Calculated properties

Task: estimate the r2SCAN result for KHf3N4 [R-3m, No. 166] (substrate: TiN(111)).
Answer: strain at the best simple match to TiN(111) 7.6 %, strain at the best match to TiN(111) that keeps its symmetry 6.7 %, strain at the best simple match to TiN(111) that keeps its symmetry 7.6 % and smallest cell that fits TiN(111) within 2% 147 Å²